Computed values

B2NP (P3m1) was studied in DFT-HSE06, where its calculated Eg equals 1.01 eV.

Hf2SiN4 (I-42d, No. 122) (+1.2% (001) biaxial strain) was studied in MACE-MPA-0+D3(BJ) (machine-learned potential), where its strain energy equals 3.806 meV/atom and its average in-plane normal stress (+ tensile, − compressive) equals 4.210 GPa.